DFT results

Calculations on Ga replacing Si in alpha-quartz silica (charge state -1) with r²SCAN (remark: such values missed their lab check) yield an initial-state chemical shift of the O 1s binding energy with respect to the defect-free host, averaged over 4 atoms located 1.8 Å from the center of the defect of -1.93 eV, an initial-state chemical shift of the O 1s binding energy with respect to the defect-free host, averaged over 4 atoms located 3.5 Å from the center of the defect of -0.88 eV, an initial-state chemical shift of the O 1s binding energy with respect to the defect-free host, averaged over 2 atoms located 3.6 Å from the center of the defect of -0.72 eV and an O 1s binding energy shift relative to defect-free bulk in the initial-state approximation (single atom 4.0 Å from the defect centre) of -0.89 eV.
With r2SCAN+rVV10, we obtain for wurtzite-type GaN with lutetium substituted on 33.3% of the cation sites ((0001) layer biaxially strained by -3%, one Ga32Lu16N48 quasirandom cell, no configurational averaging) (remark: not checked against measurements) an a-axis lattice parameter of 3.257 Å and a c of 5.424 Å.
Calculations on gaseous Cl5Sb in the saturated vapor over solid Sb2Cl10 (SMILES [Cl][Sb-]1([Cl])([Cl])([Cl])[Cl+][Sb-]([Cl])([Cl])([Cl])([Cl])[Cl+]1) (molecular solid, P21/c, 4 f.u. per primitive cell) with r2SCAN-D4//rev-vdW-DF2 (remark: the same calculation in rev-vdW-DF2 missed its lab check on differences between like compounds; melting and decomposition are ignored) yield an equilibrium mole fraction at the temperature corresponding to a vapor pressure of 1 mmHg of 1.
Calculations on the reaction AsH3(g) + Cl* → AsH2* + HCl(g) (exchange with a surface group; the two bonds swap partners) at a surface Si atom on Cl-terminated Si(001)-(2×1) (slab area 2.36 nm² per cell) with HSE06-D3(BJ)//r2SCAN+rVV10 (remark: not checked against measurements; includes a rearrangement after desorption) yield an energy change on desorption of the product molecule (adsorbed → gas) of -0.18 eV.
With HSE06 on r2SCAN+rVV10 geometries, we obtain for a free-standing (101) film of 7 cation layers cut from polar orthorhombic (Pca21) ZrO2 (polar axis c, bare) (remark: this method missed its lab check; it may have no barrier to the lower form; only metastable; the k-mesh can miss a band edge) a bulk-referenced ionization potential of the positively polarized surface of 6.71 eV and an IE from the bulk valence band edge (P⁻ face) of 8.28 eV.
Calculations on an ordered monolayer of the sulfonic acid C6H6O3S (R-SO3H → RSO3* + H*, R = phenyl, H* on a surface anion) on pristine (0001) face of the α polymorph of Al2O3 with rev-vdW-DF2 (remark: not checked against measurements; a small difference, which magnifies errors) yield a reaction energy per additional molecule as coverage goes from 2.56 to 3.41 nm⁻² (negative if favourable) of -2.6 eV.
Calculations on SiBr3N(CH3)2(ads) → N(CH3)2(ads) + SiBr3(ads) on hexagonal MoSi2(10-11) (Si termination) with rev-vdW-DF2 (remark: not checked against measurements; the surface itself rearranges) yield an energy change of the surface reaction, each species adsorbed on its own of -0.70 eV.
With ωB97M-V/SMD//B3LYP-D4, we obtain for the aqueous Ga(OH)2(H2O)-PH2 + OH⁻ reaction (Ga–P cleavage, GaP cluster model) (explicit solvation by 4 extra waters, 1 molar etchant, hydrolytic mechanism) (remark: this method missed its lab check; the vibrations don't confirm a saddle; the metal has fewer neighbors than in many solids, so may react far more easily than its film; the metal may hold too few waters; ωB97M-V's barriers on metals are below measured ones) a gas-phase ΔE_el part of the activation Gibbs energy at 25 °C of 166.5 kJ/mol, a contribution of implicit solvation to the free energy of activation at 25 °C of -60.4 kJ/mol, a ZPE contribution to ΔG‡ at 25 °C of -9.9 kJ/mol, a thermal enthalpy contribution to ΔG‡ at 25 °C of 1.9 kJ/mol and a −TΔ‡S (25 °C) of -6.9 kJ/mol.